Calculated properties

[r2SCAN meta-GGA] AlP (F-43m) with Se replacing 3.12% of the P atoms (7.6×10²⁰ cm⁻³), periodic array of neutral dopants, at the undoped r2SCAN lattice, no spin-orbit coupling (remark: the same calculation in HSE06 missed its lab check): Fermi level position with respect to the valence band edge (EF − Ev) = 2.279 eV, electron conductivity effective mass = 0.419 m₀, plasma energy Ep without background dielectric screening = 1.58 eV
[binary-encounter-Bethe (BEB) theory on G0W0 levels//ωB97X-D3(BJ)] gaseous HOCO, name: hydroxyformyl radical (remark: not checked against measurements): total electron ionization cross section at 100 eV = 4.95 Å², total electron ionization cross section at 200 eV = 4.29 Å², total electron ionization cross section at 500 eV = 2.70 Å², total electron ionization cross section at 1000 eV = 1.69 Å²
[B3LYP-D4/C-PCM with no outer waters] aqueous [Ce(C4H4O6)(OH)(H2O)4]⁺, dodecahedral, singlet, ligand bound by 1 alcohol OH and 2 carboxyl O, protonated at alcohol O and coordinated alcohol O; ligand, in any protonation state: L-tartrate: largest harmonic vibrational wave number ν̃ = 3827 cm⁻¹
[HSE06 hybrid DFT] silicon dangling bond back-bonded to three silicon atoms near the interface of Al2O3 with Si(001), 0.5 Å into the Si from interface 2, the lower (001) face of Si against Al2O3, total charge 0, reaction: Si-F + H2O → Si-OH + HF (remark: one path at one site in one model; an end point may not be fully relaxed; more than one step, with one saddle converged; not checked against measurements): ETS − [E(neutral passivated site) + E(H2O, gas)] = 1.27 eV
[ωB97M-V/C-PCM//B3LYP-D4] aqueous Si–O scission in a Si(OSiH3)2F-OSiH3 cluster used to model SiO2 (H2O as the attacking species, F⁻ as the assisting anion), 3 further explicit waters, etchant at 1 mol/L, associative path (remark: this method missed its lab check): relative Gibbs energy of intermediate 3 (adduct, 25 °C, separated reactants = 0) = 51.9 kJ mol⁻¹
[LAK on r²SCAN geometries] amorphous Ga-Zn oxide (Ga:Zn = 1:1), O atom (bonded to 2 Ga and 1 Zn; 3.39 Å from the defect) at an O vacancy (charge +2; the missing O was bonded to 2 Ga and 1 Zn; nearest metals Ga at 2.7 Å, Ga at 3.2 Å, Ga at 3.3 Å, Zn at 3.4 Å and Ga at 3.5 Å) (remark: such values missed their lab check; a learned potential made the glass; includes a lasting rearrangement of the glass): NQCC C_Q for ¹⁷O = 4.59 MHz
[RPBE] CdTe (space group F-43m), in biaxial tension in (111), equal strains in the plane, free along its normal: average in-plane true stress at 12% biaxial strain = 4.34 GPa, average in-plane true stress at 14% biaxial strain = 4.57 GPa
[HISS] zinc-blende GaP (space group F-43m), Ta on Ga's site, net spin 1 μB at charge +1 and 2 μB at charge 0: mass-weighted structural difference ΔQ = (Σ mi ΔR_i²)^½ between charge states +1 and 0 = 1.13 amu^½ Å, largest shift in atomic position between the relaxed +1 and 0 charge states = 0.03 angstrom
[TASK] Si monovacancy near the interface between SiO2 and Si(111), 3.8 Å into the Si from interface 2, at a site bonded to 4 Si (remark: one site in one model; a nearby site is lower; a lower state of another sort isn't counted; the same calculation in HSE06 missed its lab check): defect level (-1/-2) above EV of silicon = 0.87 eV
[HSE06 hybrid DFT] zircon-type O4SiZr, substitutional phosphorus on the silicon site (PSi), charge -2, spin 1/2, about C1 symmetry, nucleus: Zr with 8 O at 2.10 to 2.34 Å, 3.1 Å from the atom with the most spin (remark: this charge is never the stable one; the isotropic part is numerically unsure by about 3 MHz; the isotropic part lacks core polarization): ⁹¹Zr principal hyperfine coupling constant of smallest magnitude = 4.69 MHz, intermediate-magnitude principal value of the ⁹¹Zr hyperfine tensor = 7.62 MHz, ⁹¹Zr hyperfine interaction tensor eigenvalue of greatest magnitude = 9.22 MHz
[HSE06 on r²SCAN geometries] a-Ga-Zn-O (cation ratio Ga:Zn = 5:1), Ga atom (bonded to 5 O at 1.89 to 2.00 Å), defect-free, quenched sample 6 (remark: such values missed their lab check; a learned potential made the glass): nuclear quadrupole coupling constant C_Q of ⁷¹Ga = 12.6 MHz
[HSE06 hybrid DFT] monoclinic HfO2, tin–silicon complex (SnHf–SiHf), charge -1, spin 1/2, about C1 symmetry, nucleus: O with 3 Hf at 2.16 to 2.21 Å, 1 Sn at 2.28 Å and 1 O at 2.48 Å, 2.28 Å from the atom with the most spin (remark: this charge is never the stable one): spin-up minus spin-down p occupation in the atom's PAW sphere = 0.087 electrons
[HSE06 hybrid DFT] MgO, substitutional hafnium on the magnesium site (HfMg), charge 0, spin 1, about C2h symmetry, nucleus: O with 5 Mg at 2.03 to 2.18 Å and 1 Hf at 2.21 Å, 2.21 Å from the atom with the most spin, mean of 2 alike: isotropic ¹⁷O HFCC = -9.70 MHz, A_dip(¹⁷O) (A∥ = A_iso + 2A_dip) = -2.27 MHz, ¹⁷O CQ = 0.55 MHz, quadrupole asymmetry parameter = 0.19, local spin population from Voronoi analysis = 0.085 electrons, s-orbital spin population in the atom's PAW sphere = 0.002 electrons
[rev-vdW-DF2] β-Si3N4(0001) with surface densities of 6.0 nm⁻² for NH2 and 6.0 nm⁻² for NH, band of the symmetric N-H stretch of hydrogen-bonded NH2 bonded to Hf and Si (one mode per cell) at the reacting site after the step N-HfCl3* + N2H4 → N-HfCl2(NHNH2)* + HCl (earlier: HfCl4 binds at N-H and loses Cl as HCl), 1.5 nm² cell (remark: the product may have lower forms): average bond length for the stretching mode = 1.034 angstrom
[r2SCAN meta-GGA] Pd2Si (space group P-62m), iron diffusing by the vacancy mechanism, on Pd's site, paired with a vacancy of Pd (remark: not checked against measurements): solute–vacancy binding energy (positive = attractive) = 0.03 eV
[TASK] interstitial C near the nitrided SiO2/4H-SiC(11-20) interface, 0.1 Å into the amorphous SiO2 from interface 2, bonded to 1 H + 1 N + 1 Si at charge +2, bonded to 1 O + 2 Si at charge -2 (remark: one site in one model; one charge is only metastable; includes a wider rearrangement of the stack; its rebonding leaves an atom further out short of a bond; the defect moves or rebonds away from this site; the same calculation in HSE06 missed its lab check): defect level (0/-1) above EV of 4H-SiC = 3.39 eV